Computed values

1. Ba2RbPCl2(11-20) surface (P-6m2), d_slab = 6.7 Å: PBEsol mean NN distance 3.059 Å, height difference between the highest and lowest nuclei in the film 4.402 Å, shortest interatomic distance 2.958 Å
2. SnCuAg2(0 1 0) surface (P2_1/m), d_slab = 7.0 Å: PBE mean NN distance 2.783 Å, height difference between the highest and lowest nuclei in the film 5.033 Å, shortest interatomic distance 2.687 Å